We ran r²SCAN ΔSCF on r²SCAN+rVV10 geometries on an I atom (bonded to H, and to Ir of the surface) of intact adsorbed HI on clean Ir(111) (surface coverage 0.98 nm⁻²) (remark: its lab check passed, but had no case like this; at best metastable, as a reacted form is lower) and found that its I 3d5/2 BE (vs. E_F, one-point calibration to experiment) is 620.77 eV.
When BP (F-43m) with Ge on 1.56% of the P sites (6.7×10²⁰ cm⁻³) (periodic array of neutral dopants, at the undoped r2SCAN lattice, no spin-orbit coupling) is calculated with LAK on r²SCAN geometries (remark: not checked against measurements), the number of valence-band holes per acceptor is 1.
When the ligand transfer F* + BCl3 → Cl* + BFCl2, which hands Cl to a top In atom (originally bonded to 6 F; already with 2 Cl in place of as many F) on (01-12) InF3 (1.17 nm^2 surface supercell) is calculated with r²SCAN+rVV10 (remark: the saddle may be that of another motion), the difference in zero-point energy between the transition state and the adsorbed state (TS minus adsorbed) is 0.01 eV and the zero-point correction to the apparent activation barrier, measured from the separated reactants is -0.01 eV.
We ran PBEsol with a finer k-mesh on r²SCAN+rVV10 geometries on a shorted capacitor of polar (Pca21) Hf0.5Zr0.5O2 (001) between N-ended TiN(111) electrodes (8 cation planes thick, ordered alloy, rock-salt TiN strained to fit the film, abrupt single-domain model, polarization counted from cubic fluorite, with 1/2 H added for each outermost cation at its top interface, at the top electrode) (remark: the same calculation in r2SCAN+rVV10 missed its lab check; an electrode reconstructed; includes any change in the interface's bonding) and found that its n-type SBH difference between polarization states (away from minus toward the electrode) is -1.80 eV.